Computed values

LiSr5Si2Bi (Pnma)
functional: r2SCAN meta-GGA
magnetic moment: 0.00 μB/atom